Computed values

LiIn₃Ta₂O₆ [P6₃/mcm] | r2SCAN+rVV10 | transparency bandwidth above the lowest plasmon energy 0.94 eV | photon-energy span of the hyperbolic band 2.81 eV | CIE 1976 a,b chroma 1 | CIELAB lightness 85 | color coordinate a* -1 | yellowness (b*) 0.0